{"compound": "MgAu2O4", "space_group": "I4_1/a, no. 88", "method": "r²SCAN", "electron mass (in the ab plane) [m_e]": 3.6, "electron mass (along c) [m_e]": 4.4}
{"compound": "Rb3La3PuO8", "space_group": "R-3m, no. 166", "method": "r²SCAN", "electron mass (in the ab plane) [m_e]": 6.9}
{"compound": "CaCdAsH", "space_group": "R-3m", "method": "r²SCAN", "electron mass (in the ab plane) [m_e]": 0.59, "electron mass (along c) [m_e]": 0.55}
{"compound": "KCrS3", "space_group": "Immm, no. 71", "method": "r2SCAN+rVV10", "electron mass (along a) [m_e]": 2.7, "electron mass (along c) [m_e]": 9.1, "electron mass (along b) [m_e]": 9.3}
{"compound": "Na14Mg2S9", "space_group": "P-3", "method": "r²SCAN", "electron mass (in the ab plane) [m_e]": 0.33, "electron mass (along c) [m_e]": 0.34}
{"compound": "SrCuMgF6", "space_group": "P-31c", "method": "r²SCAN", "electron mass (in the ab plane) [m_e]": 37}
{"compound": "KIn3Cl6", "space_group": "P2_1/c, no. 14", "method": "r2SCAN+rVV10", "electron mass (along b) [m_e]": 3.0, "electron mass (at 9° from the normal to the ab plane) [m_e]": 4.0, "electron mass (at 9° from a) [m_e]": 7.3}
{"compound": "BaIn(BO3)F2", "space_group": "P63/m", "method": "r²SCAN", "electron mass (in the ab plane) [m_e]": 0.50, "electron mass (along c) [m_e]": 0.59}
{"compound": "HgZr2Br4", "space_group": "C2/m", "method": "r2SCAN+rVV10", "electron mass (along b) [m_e]": 0.35, "electron mass (at 23° from [101]) [m_e]": 2.4, "electron mass (at 30° from [10−1]) [m_e]": 15}
{"compound": "C11H15N3O3", "space_group": "P2_1, no. 4", "method": "r2SCAN+rVV10", "electron mass (at 2° from a) [m_e]": 4.3, "electron mass (at 2° from the normal to the ab plane) [m_e]": 34, "electron mass (along b) [m_e]": 44}
{"compound": "RbAlCrF6", "space_group": "Imma, no. 74", "method": "r2SCAN+U", "electron mass (along a) [m_e]": 3.1, "electron mass (along b) [m_e]": 6.6, "electron mass (along c) [m_e]": 10}
{"compound": "Pb(PF6)2", "space_group": "P-4m2, no. 115", "method": "r2SCAN+rVV10", "electron mass (in the ab plane) [m_e]": 0.97, "electron mass (along c) [m_e]": 13}
{"compound": "CaMg3O4", "space_group": "Cmmm, no. 65", "method": "r²SCAN", "electron mass (along c) [m_e]": 0.37, "electron mass (along a) [m_e]": 0.37, "electron mass (along b) [m_e]": 0.37}
{"compound": "C30H22", "space_group": "P-1, no. 2", "method": "r2SCAN+rVV10", "electron mass (at 4° from [10−1]) [m_e]": 4.9, "electron mass (at 19° from b) [m_e]": 21, "electron mass (at 29° from the normal to the bc plane) [m_e]": 33}
{"compound": "C12H8Cl2N2Pb", "space_group": "C2/c, no. 15", "method": "r2SCAN+rVV10", "electron mass (normal to the bc plane) [m_e]": 1.5, "electron mass (along c) [m_e]": 1.8, "electron mass (along b) [m_e]": 2.2}
{"compound": "ordered KSn0.5Ge0.5Br3", "space_group": "R3, no. 146", "method": "r2SCAN+rVV10", "electron mass (in the ab plane) [m_e]": 0.63, "electron mass (along c) [m_e]": 0.49}
{"compound": "Ba3Fe2TeO9", "space_group": "P6_3mc, no. 186", "method": "r2SCAN+U", "electron mass (in the ab plane) [m_e]": 3.2}
{"compound": "KGaI4", "space_group": "P2_1/c, no. 14", "method": "r2SCAN+rVV10", "electron mass (at 7° from c) [m_e]": 0.66, "electron mass (along b) [m_e]": 4.2, "electron mass (at 7° from the normal to the bc plane) [m_e]": 6.3}
{"compound": "Sr2HfS4", "space_group": "Pbam, no. 55", "method": "r2SCAN+rVV10", "electron mass (along c) [m_e]": 0.27, "electron mass (along a) [m_e]": 1.5, "electron mass (along b) [m_e]": 2.5}
{"compound": "BiScCl6", "space_group": "C2, no. 5", "method": "r2SCAN+rVV10", "electron mass (at 2° from c) [m_e]": 12, "electron mass (at 2° from the normal to the bc plane) [m_e]": 16, "electron mass (along b) [m_e]": 36}
{"compound": "Tl2AgPaS4", "space_group": "P2/m", "method": "r2SCAN+rVV10", "electron mass (at 10° from the normal to the ab plane) [m_e]": 1.2, "electron mass (at 10° from a) [m_e]": 2.5, "electron mass (along b) [m_e]": 3.7}
{"compound": "LiCeSn2Br8", "space_group": "P2/m, no. 10", "method": "r2SCAN+U", "electron mass (at 5° from c) [m_e]": 41, "electron mass (at 5° from the normal to the bc plane) [m_e]": 44}
{"compound": "BaTeS3", "space_group": "Pnma, no. 62", "method": "r2SCAN+rVV10", "electron mass (along b) [m_e]": 0.52, "electron mass (along c) [m_e]": 1.2, "electron mass (along a) [m_e]": 2.6}
{"compound": "C5H17N2NaO11P2", "space_group": "P-1", "method": "r2SCAN+rVV10", "electron mass (at 14° from a) [m_e]": 2.8, "electron mass (at 15° from the normal to the ac plane) [m_e]": 19}